Simulation summary

compound	space group	system	theory	remark	result
Hf2TaNbSe8	-	sheet	DFT (PBE)	-	electron work function 4.90 eV
RuNi2AgAl4	P4/mmm, tetragonal	neutral antisite nickel on the silver sublattice (NiAg), 32-atom cell, from the pure elements	MACE-MPA-0 (machine-learned potential)	-	formation energy -1.32 eV
GaAlP2	P-4m2	neutral P vacancy, 32-atom cell, from the pure elements	DFT (PBE)	doubtful: it includes the strain energy of another functional's geometry	formation energy 3.55 eV
diamond-cubic Ge	Fd-3m	(001) surface, 8.5 Å film, hydrogen-capped	PET-OMat-S (machine-learned potential)	-	surface energy γ relative to the bulk crystal and gas-phase H2 0.471 J m⁻²
Ti2HfCN2	P-3m1, trigonal	bismuth substituting for hafnium (BiHf), 1 in 4	vdW-DF	-	DOS near E_F (about ±0.4 eV) 0.294 states/eV per atom
ordered InSe0.5S0.5	P63mc, hexagonal	phosphorus substituting for sulfur (PS), 1 in 8	DFT (LDA)	doubtful: the moment doesn't fit the electron count, so bands are partly filled on this k-mesh	theoretical energy gap between occupied and unoccupied states 0.000 eV
cubic Li3Sb	-	(110) face, 4.6 Å film	PET-OMat-S (machine-learned potential)	-	surface energy γ 0.48 J m⁻²
OICl	R-3	F substituting for O, 1 in 12	LAK	doubtful: it includes the strain energy of another functional's geometry	substitution energy -0.92 eV